Calculated properties

compound	symmetry	case	functional	remark	result
KNaAu2Se2 (potassium sodium gold selenide)	Amm2, No. 38	neutral native sodium interstitial (Na_i), 24-atom cell, from the pure elements	mBEEF	doubtful: it includes the strain energy of another functional's geometry	defect formation enthalpy ΔH_f 0.75 eV
MoW2Ni3P3 (molybdenum tungsten nickel phosphide)	Amm2, No. 38	-	MACE-MPA-0 (machine-learned potential)	-	modulus of rigidity (Hill average) 92.12 GPa; Young's modulus (Voigt–Reuss–Hill average) 250.0 GPa; highest Γ-point phonon frequency of the simulation cell 368.6 1/cm; mixing enthalpy with respect to P-62m WNiP and P-62m MoNiP -0.645 meV/atom; ν_H 0.357; longitudinal sound speed in the polycrystalline material 6.094 km/s
Y3PdCu2	P4/mmm	(110) surface, 9.7 Å film	WC	doubtful: it includes the strain energy of another functional's geometry	surface energy 1.16 J/m^2
Y4SiGeS2(100) surface	I-4m2, No. 119	8.5 Å film	optB88-vdW	doubtful: it includes the strain energy of another functional's geometry	surface energy 0.96 J/m^2
TaCa5N4F2	Amm2, No. 38	neutral nitrogen vacancy (V_N) (4-fold site), 36-atom cell	r2SCAN meta-GGA	-	near-Fermi-level density of states (DOS, window half-width ≈ 0.4 eV) 0.150 states/eV per atom
Ru2GeSi	Fm-3m	(110) surface, 6.3 Å film	r2SCAN meta-GGA	-	near-Fermi-level density of states (DOS, window half-width ≈ 0.2 eV) 0.514 states/eV per atom
SnPb2SeTe2(11-20) surface	P3m1, No. 156	11.1 Å film	HSE06 hybrid DFT	-	calculated E_g 0.99 eV
Hf3NiSi3	C2/m	Ge substituting for Si (next to 7 Hf, 1 Ni and 1 Si), 1 in 18	HSE06 hybrid DFT	-	near-Fermi-level density of states (DOS, window half-width ≈ 0.4 eV) 0.320 states/eV per atom